- arsenopyrite-type CoSb2(001) surface, ISPIN = 1: DFT-r2SCAN electron work function 4.61 eV
- SrNi2P4(211) surface (space group I4/mmm, tetragonal), ISPIN = 1: DFT-r2SCAN electron work function 4.10 eV
- Rh5Bi8(10-1) surface (space group P-1, triclinic): r2SCAN+rVV10 electron work function 4.27 eV
- Nb2IrB3(0001) surface (space group P-3m1, trigonal): DFT-r2SCAN electron work function 4.44 eV
- U4Zr5C9(001) surface (space group I4/mmm, tetragonal): DFT-PBEsol electron work function 2.80 eV
- Mg17Hg12(100) surface (space group I-43m, cubic): DFT-r2SCAN electron work function 3.93 eV
- bcc Ag(001) surface: DFT-r2SCAN electron work function 4.02 eV [experiment: Ag (fcc, Fm-3m): work function = 4.64 eV (single crystal, (001) face)]
- ScVRu2 (space group P4/mmm), (311) surface: DFT-r2SCAN electron work function 3.48 eV
- Ti8Ga5N4(0001) surface (space group P-6m2, hexagonal): DFT-PBEsol electron work function 4.21 eV
- La7Nb(110) surface (space group Fm-3m, cubic): DFT (LDA) electron work function 3.06 eV
- LaNiIrAs2(100) surface (space group P4/nmm, tetragonal), ISPIN = 1: DFT-r2SCAN electron work function 3.90 eV
- Mo5Ge3 (space group I4/mcm), (110) surface: DFT-r2SCAN electron work function 4.74 eV